Calculations on monoclinic GaAl2N3 [#8] (50% unlike-species pairs, Cm ordering) with DFT-PBE yield an energy measured from that of the Cm ordering with an unlike-pair fraction of 44% of -2.392 meV atom⁻¹.
With DFT-PBEsol, we obtain for monoclinic MgZn2O3 [#8] (39% unlike-species pairs, Cm ordering) an energy measured from that of the Cm ordering with an unlike-pair fraction of 44% of 0.696 meV atom⁻¹.
With Stillinger-Weber (force field), we obtain for Cd2SSe [Cm] (Cm order with 50% unlike pairs) an energy measured from that of the Cm ordering with an unlike-pair fraction of 44% of -0.735 meV atom⁻¹.
With PBEsol+D3(BJ), we obtain for monoclinic AlGaAs2 [#8] (50% unlike-species pairs, Cm ordering) (remark: doubtful: it includes the strain energy of another functional's geometry) an energy measured from that of the Cm ordering with an unlike-pair fraction of 44% of 0.248 meV atom⁻¹.